DFT results

r2SCAN gives a fluorine interstitial complexed with a hydrogen interstitial in monoclinic hafnium(IV) oxide (P2_1/c) (charge +1, C1 symmetry, local vibrational mode: the 2nd highest of 3, a bend or wag of H across its bond to O) a Δω_harm (¹⁶O → ¹⁸O at an O site 0.97 Å from the defect H) of -4.7 cm⁻¹.

r2SCAN predicts that a carbon interstitial complexed with a hydrogen interstitial in Si (elemental silicon) (charge -1, C1 symmetry, local vibrational mode: the 4th highest of 6) has a harmonic isotope shift ν(¹³C) − ν(¹²C) for substitution of the defect C atom of -23.5 cm⁻¹.

r2SCAN gives an yttrium substitutional on aluminum complexed with a hydrogen interstitial in alpha-aluminum(III) oxide (R-3c) (charge +1, C1 symmetry, local vibrational mode: the 2nd highest of 3, a bend or wag of H across its bond to O) a H→D isotope shift of the defect's harmonic vibrational frequency of -323.8 cm⁻¹ and a H/D wavenumber ratio in the harmonic approximation on deuteration of the defect of 1.352.

r2SCAN gives a carbon substitutional on silicon complexed with a phosphorus substitutional on silicon in beta-trisilicon tetranitride (charge -1, C1 symmetry, local vibrational mode: the 2nd highest of 5, mainly a stretch of N-C, in a phonon gap) (remark: its lab check passed, but had no case like this) a harmonic isotope shift ν(¹³C) − ν(¹²C) for substitution of the defect C atom of -3.6 cm⁻¹ and a change in harmonic vibrational frequency upon ¹⁵N labeling of one ¹⁴N located 1.53 Å from the C of the defect of -7.8 cm⁻¹.

r2SCAN predicts that a nitrogen substitutional on carbon complexed with a phosphorus substitutional on carbon in 4H-carborundum (4H polytype, charge 0, Cs symmetry, local vibrational mode: the only one, in a phonon gap) (remark: its lab check passed, but had no case like this) has an isotopic shift in harmonic frequency on replacing the defect's ¹⁴N with ¹⁵N of -12.2 cm⁻¹.

r2SCAN gives interstitial H next to interstitial N in wurtzite GaN (P63mc) (charge 0, C1 symmetry, local vibrational mode: the 5th highest of 8) a H→D isotope shift of the defect's harmonic vibrational frequency of -23.0 cm⁻¹, a H/D wavenumber ratio in the harmonic approximation on deuteration of the defect of 1.029 and an isotopic shift in harmonic frequency on replacing the defect's ¹⁴N with ¹⁵N of -22.1 cm⁻¹.

r2SCAN gives interstitial O next to interstitial O in α-quartz SiO2 (P3221) (charge +1, C1 but nearly C2 symmetry, local vibrational mode: the only one, mainly a stretch of O-O) (remark: its lab check passed, but had no case like this) a harmonic isotopic frequency shift on replacing ¹⁶O with ¹⁸O at both O sites of the defect of -97.7 cm⁻¹.